First-principles data

N replacing one Si atom near the interface of the Si4O5N2/Si(001) stack after H addition, z = 7.3 Å into Si, with z = 0 at interface 1 / TASK (remark: one site in one model; one charge is only metastable; the passivant doesn't stay bonded at the defect; the same calculation in HSE06 missed its lab check) / defect level (+1/0) above E_V of silicon -0.69 eV